Calculated properties

Compound; Method; Result
oxygen-bridged dimer HO–Si(NH)–O–Si–Br on a surface strained by +1.5%; Quantum ESPRESSO (PBE, equivalent core); "O 1s shift 0.32 eV; Si 2p shift of the right atom 1.50 eV"
Cl–Si–(μ-O)–Si(NH)–NH2 surface dimer; Quantum ESPRESSO (PBE, equivalent core); "O 1s shift -0.37 eV; Si 2p shift of the left atom 1.75 eV"
H2N–Si–CH2–Si(NH)(O)–F dimers at +1.5% strain; Quantum ESPRESSO (PBE, equivalent core); "O 1s shift -0.66 eV; Si 2p shift of the right atom 3.39 eV"
H3CO–Si(O)(O)–CH2–Si–Cl surface dimer at a strain of +1.5%; Quantum ESPRESSO (PBE, equivalent core); "O 1s shift 0.57 eV; Si 2p shift of the left atom 3.33 eV"
surface dimer H2N–Si(O)(O)–NH–Si–OH; VASP (PBE, initial state); "O 1s shift -0.70 eV; Si 2p shift of the right atom 0.50 eV"
H-Si-NH-Si(O)(O)-F surface dimer at −1% strain; Quantum ESPRESSO (PBE, equivalent core); "O 1s shift 0.06 eV; Si 2p shift of the right atom 4.22 eV"
+2%-strained surface with Cl-Si-O-Si(NH)(NH)-Br dimer units; VASP (PBE, half hole); "O 1s shift -0.69 eV; Si 2p shift of the right atom 2.55 eV"
H3CO–Si–CH2–Si(O)–NH2 dimer configuration (strain = +2%); VASP (PBE, half hole); "O 1s shift 0.01 eV; N 1s shift 0.06 eV; Si 2p shift of the left atom 1.16 eV; Si 2p shift of the right atom 1.19 eV"